Computed values

formula; symmetry; case; method; remark; result
V₂AlC; P6₃/mmc; N at a vacancy trap on the C sublattice, N next to 6 V, including the vacancy's formation, N taken from N2 gas, removed C referred to the pure element; RPBE on rescaled r2SCAN geometries; not checked against measurements; "energy of solution ΔE_sol (ZPE not included) -0.70 eV; ZPE-corrected solution energy (ZPE from r2SCAN) -0.66 eV"
TiB₂; P6/mmm; point defect Ta_Ti; optB86b-vdW on r2SCAN geometries; "not checked against measurements; may not be converged with the cell's size"; solution energy of Ta relative to bulk Ta and bulk Ti 0.81 eV
TaC; Fm3̄m; point defect Pᵢ, most stable site, P takes a site of C and pushes that atom out, P next to 1 C, host C displaced off the lattice sites, P taken from PH3 with release of H2; r2SCAN+rVV10 on rescaled r2SCAN geometries; "not checked against measurements; the small cell strains the interstitial, raising its energy"; "energy of solution ΔE_sol (ZPE not included) 7.03 eV; ZPE-corrected solution energy (ZPE from r2SCAN) 6.88 eV"
HfN; Fm3̄m; point defect Ir_Hf; r²SCAN; not checked against measurements; solution energy of Ir relative to bulk Ir and bulk Hf 4.71 eV
HfB2; P6/mmm; interstitial Zn; r²SCAN; "not checked against measurements; may not be converged with the cell's size; it pushes an atom of B off its site"; dissolution energy of Zn, referenced to bulk Zn 8.48 eV
Ni3Si; Pm-3m; I trapped at a vacancy of Ni, I next to 11 Ni and 1 Si, one Si atom moved from its own site to a site of Ni, including the vacancy's formation, I taken from I2 gas, removed Ni referred to the pure element; r2SCAN+rVV10 on rescaled r2SCAN geometries; not checked against measurements; "energy of solution ΔE_sol (ZPE not included) 4.86 eV; ZPE-corrected solution energy (ZPE from r2SCAN) 4.89 eV"
Al₃Sc; Pm3̄m; point defect Os_Al; optB86b-vdW on r2SCAN geometries; not checked against measurements; solution energy of Os relative to bulk Os and bulk Al -0.05 eV
TiTaN₂; I4₁/amd; point defect Mn_N, an ordered alloy; optB86b-vdW on r2SCAN geometries; not checked against measurements; solution energy of Mn relative to bulk Mn and N₂ 6.21 eV
TiSi; Pnma; point defect Zn_Ti; PBEsol on r2SCAN geometries; not checked against measurements; solution energy of Zn relative to bulk Zn and bulk Ti 3.22 eV
TaN; P6̄m2; point defect Pd_Ta, rich limits set by the pure elements or spontaneous vacancies, ignoring other compounds; r²SCAN; not checked against measurements; "defect formation energy of dissolved Pd, Ta-rich chemical potentials, bulk Pd reference 4.18 eV; defect formation energy of dissolved Pd, N-rich chemical potentials, bulk Pd reference 1.52 eV"
ScAl; Pm3̄m; point defect Pd_Sc; PBEsol on r2SCAN geometries; "not checked against measurements; may not be converged with the cell's size"; solution energy of Pd relative to bulk Pd and bulk Sc -0.48 eV
ZrSi₂; Cmcm; point defect Sc_Zr, rich limits set by the pure elements or spontaneous vacancies, ignoring other compounds; RPBE on r2SCAN geometries; not checked against measurements; "defect formation energy of dissolved Sc, Zr-rich chemical potentials, bulk Sc reference -0.04 eV; defect formation energy of dissolved Sc, Si-rich chemical potentials, bulk Sc reference -1.70 eV"
amorphous TiSi with one added Pd atom; -; relaxed from the largest voids, mean over sites; r²SCAN; "not checked against measurements; a learned potential made the glass"; E_sol (ref. bulk Pd) -0.72 eV
an extra In atom in amorphous Ta40W35Si25; -; relaxed from the largest voids, mean over sites; r²SCAN; "not checked against measurements; a learned potential made the glass; an estimate, as the glass settled further at some sites"; E_sol (ref. bulk In) 2.08 eV
LaAlO₃ glass; -; one Ne atom, at one cell's lowest site, centred 2.56 Å from the nearest atom of the undisturbed glass, closest contact Ne to O 2.64 Å; r2SCAN+rVV10; "not checked against measurements; a learned potential made the glass"; "insertion energy (from the gas phase, negative when bound) 0.26 eV; zero-point energy (ZPE) contribution to the energy of solution 0.03 eV"
BSG oxide with a 4:15 B-to-Si atomic ratio (simulation cell Si₃₀B₈O₇₂); -; one NH3 molecule, at one cell's lowest site, centred 2.08 Å from the nearest atom of the undisturbed glass, closest contact N to B 1.64 Å; PBE0-D3(BJ) on r2SCAN+rVV10 geometries; "not checked against measurements; the glass is a bond-switching model"; insertion energy (from the gas phase, negative when bound) -1.24 eV
amorphous Na₂Si₂O₅ with one added Ir atom; -; charge +2, Fermi level at mid-gap, mean over cells' lowest sites; r2SCAN+rVV10 on r2SCAN geometries; "not checked against measurements; a learned potential made the glass"; "E_sol (ref. bulk Ir) 3.41 eV; formation energy with μ_Ir set to the energy of an isolated Ir atom -4.17 eV"
Ti2N; P42/mnm; I trapped at a vacancy of Ti, I next to 8 Ti and 2 N, host N displaced off the lattice sites, including the vacancy's formation, I taken from I2 gas, removed Ti referred to the pure element; PBEsol on rescaled r2SCAN geometries; not checked against measurements; "energy of solution ΔE_sol (ZPE not included) 4.75 eV; ZPE-corrected solution energy (ZPE from r2SCAN) 4.77 eV"
WSi₂; I4/mmm; vanadium at the W position; optB86b-vdW on r2SCAN geometries; "not checked against measurements; may not be converged with the cell's size"; solution energy of V relative to bulk V and bulk W -0.47 eV
an extra W atom in hydrogenated amorphous silicon carbonitride (SiCN:H) with 39% H; -; charge +1, Fermi level at mid-gap, mean over cells' lowest sites; r2SCAN+rVV10 on r2SCAN geometries; "not checked against measurements; the glass is a bond-switching model"; "E_sol (ref. bulk W) 4.49 eV; formation energy with μ_W set to the energy of an isolated W atom -3.87 eV"
NbAl₃; I4/mmm; point defect Ge_Al, the lowest of the inequivalent sites, rich limits set by the pure elements or spontaneous vacancies, ignoring other compounds; r²SCAN; not checked against measurements; "defect formation energy of dissolved Ge, Nb-rich chemical potentials, bulk Ge reference -0.14 eV; defect formation energy of dissolved Ge, Al-rich chemical potentials, bulk Ge reference 0.50 eV"
Nb₂N; P3̄1m; point defect Ga_Nb; PBEsol on r2SCAN geometries; not checked against measurements; solution energy of Ga relative to bulk Ga and bulk Nb 2.27 eV
amorphous Sc₂O₃ with one added Na atom; -; charge +1, Fermi level at mid-gap, mean over cells' lowest sites; r2SCAN+rVV10 on r2SCAN geometries; "not checked against measurements; a learned potential made the glass"; "E_sol (ref. bulk Na) -1.21 eV; formation energy with μ_Na set to the energy of an isolated Na atom -2.34 eV"
Ni₂Si; Pnma; point defect Brᵢ, most stable site, Br taken from HBr with release of H2; PBEsol on rescaled r2SCAN geometries; "not checked against measurements; the whole cell distorts with the interstitial, so it may depend much on the cell's size; the small cell strains the interstitial, raising its energy"; "energy of solution ΔE_sol (ZPE not included) 7.63 eV; ZPE-corrected solution energy (ZPE from r2SCAN) 7.63 eV"